First-principles data

Q: What does r2SCAN on r2SCAN+rVV10 geometries give for a surface Cu atom (bonded to 8 Cu, and to Si of the adsorbate; level with the adsorbate-free surface's top heavy atom) beside reacted SiH2Cl2 (split into ClH2Si (on Cu) and Cl (on Cu)) on clean (100) surface of copper (adsorbate coverage of 0.99 per nm²) (remark: other products may be lower)?
A: The atoms-in-molecules (AIM) charge on Cu in the ground state is -0.15 e and the Q_Bader of Cu (final state, incl. core-hole charge) is 0.37 e.

Task: estimate the r2SCAN result for a pair made of a Na atom occupying a Cu lattice site and a H interstitial in cuprite Cu₂O (net charge +1 e).
Answer: Cu Bader charge averaged over 3 atoms located 3.2 Å from the center of the defect 0.54 e, O Bader charge (one atom, 3.2 Å from the defect center) -1.13 e, Cu Bader charge averaged over 2 atoms located 3.3 Å from the center of the defect 0.54 e, Cu Bader charge (one atom, 3.7 Å from the defect center) 0.46 e, Cu Bader charge (one atom, 3.9 Å from the defect center) 0.55 e and Cu Bader charge (one atom, 4.1 Å from the defect center) 0.56 e

Task: estimate the r2SCAN on r2SCAN+rVV10 geometries result for a Cu atom (in C5H7CuO2; bonded to O, and to 3 Al of the surface) of the adsorbed product of the step Cu(acac)2 → Cu(acac)* + acac* on clean (111) surface of aluminum (adsorbate coverage of 0.91 per nm²) (remark: the product may have lower forms).
Answer: atoms-in-molecules (AIM) charge on Cu in the ground state -0.68 e, Q_Bader of Cu (final state, incl. core-hole charge) -0.19 e and Bader electrons gained by the adsorbate upon core-hole creation (overestimates the charge transfer) 0.56

Q: What does r2SCAN give for a pair made of a B atom occupying a Si lattice site and a Cu interstitial in α-quartz O₂Si (charge 0, atom: Cu with 4 O at 2.00 to 2.41 Å and 1 B at 2.59 Å, part of the defect)?
A: The QTAIM atomic charge of Cu in the ground state is 0.71 e.